{"formula": "orthorhombic CoRhSiSnSr", "sg": "Imm2", "xc": "vdW-DF2", "electronic DOS in a window of about ±0.2 eV centered on the Fermi energy [states/eV per atom]": 0.429}
{"formula": "Cu4NiAl5", "sg": "P4/mmm", "xc": "SOGGA11", "computed band gap [eV]": 0.00}
{"formula": "triclinic ordered CuGaSeTe₀.₅S₀.₅", "sg": "P1", "xc": "DFT-r2SCAN", "harmonic average of the effective mass of holes over crystal directions [m₀]": 0.261}
{"formula": "perovskite AlCTi₃", "xc": "DFT-r2SCAN", "electronic DOS in a window of about ±0.2 eV centered on the Fermi energy [states/eV per atom]": 0.570}